When tetragonal Y2VAsO8 (I-4m2) is calculated with EV93 (remark: doubtful), the mh* (harmonic average over directions) is 4.218 mₑ.
When trigonal CsKSSe (P3m1) is calculated with LDA, the mh* (harmonic average over directions) is 2.383 mₑ.
We ran HISS on orthorhombic Ca3SO5 (Imm2) (remark: doubtful) and found that its mh* (harmonic average over directions) is 2.465 mₑ.
When monoclinic HfZr2TiS6O2 (C2) is calculated with SCAN, the mh* (harmonic average over directions) is 0.840 mₑ.
We ran rVV10 on a sheet of rhombohedral ZrSe2 (R-3m) (1 layer) and found that its mh* (harmonic average over directions) is 0.182 mₑ.
We ran r2SCAN on orthorhombic Cu2CdSnS4 (Fmm2) and found that its mh* (harmonic average over directions) is 0.214 mₑ.
We ran rev-vdW-DF2 on monoclinic Br2ICl (C2/m) and found that its mh* (harmonic average over directions) is 1.352 mₑ, its polycrystalline shear modulus in the Voigt-Reuss-Hill approximation is 6.12 GPa, its E_VRH is 15.75 GPa, its maximum zone-centre vibrational frequency of the computational cell is 248.0 cm⁻¹, its excess enthalpy over a mechanical mixture of Cmcm BrCl and Cmcm BrI is -16.80 meV atom⁻¹ and its Poisson's ratio (Voigt–Reuss–Hill average) is 0.288.
We ran r2SCAN on GaBAl3N5 (Cm) (remark: doubtful) and found that its mh* (harmonic average over directions) is 0.814 mₑ.
When tetragonal B2Si2Ge2AsP (P-4) is calculated with r2SCAN, the mh* (harmonic average over directions) is 0.232 mₑ and the excess enthalpy over a mechanical mixture of P-4 BSiGeAs and P-4 BSiGeP is 4.895 meV atom⁻¹.
We ran r2SCAN+rVV10+SOC on triclinic InGaSe2Te2 (P1) and found that its mh* (harmonic average over directions) is 0.406 mₑ.
When Y2Ag2ZrTiS8 (C2/m) is calculated with vdW-DF, the mh* (harmonic average over directions) is 0.376 mₑ.
We ran LDA on tetragonal Hf2Pt2InSb (I-42d) and found that its mh* (harmonic average over directions) is 0.489 mₑ.